{"formula": "Ga2 In1 Y5", "sg": "Fmmm", "xc": "MS-B86bl", "D(E) averaged from about 0.4 eV below to about 0.4 eV above EF [states/eV per atom]": 0.943}
{"formula": "C3 Cr2 Ta2", "sg": "P-1", "case": "tungsten substitutional on tantalum, 1 out of 10", "xc": "HSE", "D(E) averaged from about 0.4 eV below to about 0.4 eV above EF [states/eV per atom]": 0.326}